We ran r2SCAN molecular dynamics on one impact of a neutral 50 eV Ar atom on bare (110) face of Mo (incident at 90° to the surface plane, undeflected path 1.56 Å from one Mo and 1.68 Å from a second, both in the topmost layer, target temperature 0 K, depth increasing inward from the highest host atom) (remark: one trajectory, not a mean) and found that its potential energy change at 134 fs is 34.10 eV, its potential energy change at 178.3 fs is 26.37 eV and its potential energy change at 644.8 fs is 13.06 eV.
When one impact of a neutral 25 eV H atom on Si-CH3-capped amorphous SiO2 with 4.1 groups per nm² (polar angle 0°, incoming line 0.98 Å from H (1.2 Å above top) and 1.54 Å from H (1.4 Å above top), 0 K substrate, depths below the host's highest atom, negative above it) is calculated with r2SCAN molecular dynamics (remark: one trajectory, not a mean; a learned potential made the glass), the potential energy change at 24.1 fs is 0.56 eV and the potential energy change at 64.6 fs is 0.21 eV.
When the recoil ejection of F from the surface of aminated monoclinic HfO2(001), with 3.8 bridging NH2 and 3.8 bridging OH per nm², then modified (added HF: 5.7 per nm²) (kick along the outward normal to the F atom, which has 1 F-Hf bond to the surface and lies 2.32 Å below the highest atom, 1.06 nm² cell at 0 K, one trajectory after a recoil of 8.616 eV) is calculated with r2SCAN molecular dynamics (remark: the fragment may still share charge with the slab where its flight was stopped), the potential energy change at 47.23 fs is 4.30 eV, the potential energy change at 54.31 fs is 4.54 eV, the potential energy change at 63.16 fs is 4.70 eV, the potential energy change at 70.66 fs is 4.87 eV and the potential energy change at 79.66 fs is 5.08 eV.
When one impact of a neutral 50 eV Ar atom on bare Cu(111) (incident at 55° from the normal, on a line that passes 1.03 Å from Cu at the top and 1.82 Å from Cu at the top, slab at 0 K, depths below the host's highest atom, negative above it) is calculated with r2SCAN molecular dynamics (remark: one trajectory, not a mean), the potential energy change at 26.1 fs is 3.31 eV, the potential energy change at 30.6 fs is 12.20 eV, the potential energy change at 31.6 fs is 13.63 eV, the potential energy change at 45.8 fs is 8.32 eV, the potential energy change at 66 fs is 5.15 eV and the potential energy change at 80.8 fs is 7.16 eV.
When one impact of a neutral 25 eV Ne atom on Si(100)-(2×1) with Cl-saturated dimers (1 Cl on each dimer Si) (incident along the surface normal, on a trajectory passing 1.91 Å from the Si atom 1.2 Å below the top and 0.14 Å from the Si atom 2.5 Å below the top, substrate at 0 K, depth measured down from the topmost host atom, negative above it) is calculated with r2SCAN molecular dynamics (remark: one trajectory, not a mean), the potential energy change at 26.2 fs is 1.50 eV, the potential energy change at 30.7 fs is 5.40 eV, the potential energy change at 37.3 fs is 16.19 eV, the potential energy change at 61.6 fs is 8.04 eV, the potential energy change at 120.2 fs is 18.45 eV and the potential energy change at 225.2 fs is 14.39 eV.
When the recoil ejection of AlCl from the surface of clean Al(110) + 13.3 Cl/nm² (kick along the outward normal to the group fragment of 1 Al and 1 Cl as a whole with ligands that it shared with its neighbours, which has 6 Al-Al and 1 Cl-Al bonds to the surface and whose Al lies 5.69 Å below the highest atom, 0.90 nm² cell at 0 K, one trajectory after a recoil of 6.039 eV) is calculated with r2SCAN molecular dynamics (remark: may be off, as the trajectory didn't conserve energy well), the potential energy change at 13.57 fs is 0.77 eV, the potential energy change at 27.28 fs is 2.09 eV, the potential energy change at 44.15 fs is 3.12 eV, the potential energy change at 63.77 fs is 3.34 eV, the potential energy change at 97.7 fs is 3.77 eV and the potential energy change at 140.55 fs is 3.91 eV.